Computed values

Compound & Symmetry & Theory & Calculated E$_g$^dir [eV] \\
\hline
CaAg2GeO4 & I-42m & GGA-PBE & 0.475 \\